Simulation summary

We ran RPBE on P at the (11-23)[1-100] symmetric tilt grain boundary in hcp Ru (1.21 solute atoms per nm²) (remark: the same calculation in r2SCAN missed its lab check) and found that its segregation energy from its most stable site in bulk Ru (negative if bound) (most stable site) is -1.61 eV.